When the initial uptake of tetrakis(dimethylamido)hafnium after the inhibitor iodoethane (100 Pa; a full layer wherever it stays) on bare W(110) versus amorphous HfO2 with 6.7 OH per nm² (precursor at 10 Pa) is calculated with transition-state theory on optB88-vdW//r2SCAN+rVV10 (no better than guessing on published processes) (remark: r2SCAN+rVV10 missed its lab check on sticking probabilities; first steps on ideal surfaces, not a film's selectivity; one patch of a glass that a learned potential made; the limits are for a further step that takes 1 s or no time; this approach missed its lab check on selectivity; uptake on HfO2 may be too high; uptake on W(110) may be too high), the lower bound on the base-10 logarithm of the uptake rate on W(110) relative to HfO$_{2}$ at 150 °C is -12.3 and the upper estimate of log10 of the uptake rate on W(110) relative to HfO$_{2}$ at 150 °C is -11.0.